{"compound": "Hf2Zn", "space_group": "I4/mmm", "system": "r2SCAN-relaxed structure", "method": "DFT-HSE06", "mean Fermi velocity v_F [×10⁵ m/s]": 5.66}